formula & symmetry & case & functional & remark & result \\
\hline
tantalum & Im-3m & in shear on (110) along [001], other stresses relaxed & r2SCAN & - & ρv² of the slowest elastic wave under 10.5% shear strain 34.9 GPa; ρv² of the slowest elastic wave under 14% shear strain 28.3 GPa \\
WSi2 & I4/mmm & C11b structure, in biaxial tension in (110), equal strains in the plane, free along its normal & r2SCAN & past the first instability in r2SCAN & ρv² of the softest acoustic branch as q → 0 (ε_biaxial = 10%) 78.3 GPa; ρv² of the softest acoustic branch as q → 0 (ε_biaxial = 12%) -3.6 GPa \\
titanium disilicide & Fddd & C54 structure, axes b < a < c, in tension along [001], other stresses relaxed & r2SCAN & - & minimum eigenvalue of the acoustic tensor at 5% tensile strain 55.6 GPa; minimum eigenvalue of the acoustic tensor at 7.5% tensile strain 34.1 GPa \\
ZrB2 & P6/mmm & AlB2-type structure, in shear on (11-20) along [0001], other stresses relaxed & r2SCAN & past the first instability in r2SCAN & ρv² of the slowest elastic wave under 24.5% shear strain 57.3 GPa \\